DFT results

- VNb3Ba2O12 in No. 1: DFT (r2SCAN) net moment 0.0 μB per atom
- RbNa2O2H in No. 107: DFT (r2SCAN) net moment 0.0 μB per atom
- ZnMnCaP2 in No. 10: DFT (r2SCAN) net moment 0.0 μB per atom
- SnIr2Li in No. 225: DFT-PBEsol net moment 0.0 μB per atom
- Ta2PdSe6 in No. 12: r2SCAN+rVV10 net moment 0.0 μB per atom
- V3RhH in P42/mmc: r2SCAN+rVV10 net moment 0.0 μB per atom
- NaGaTe2 in Pna21: r2SCAN+rVV10 net moment 0.0 μB per atom
- Cu12Li18P13 in No. 146: DFT (r2SCAN) net moment 0.0 μB per atom
- silica in No. 104: r2SCAN+rVV10 net moment 0.0 μB per atom
- LaTh3C8 in C2: r2SCAN+rVV10 net moment 0.0 μB per atom
- Ca3GeN in No. 221: DFT (r2SCAN) (remark: the magnetic order is undecided) net moment 0.1 μB per atom
- Na2Si(O2)3 in P321: hybrid DFT (HSE06) net moment 0.0 μB per atom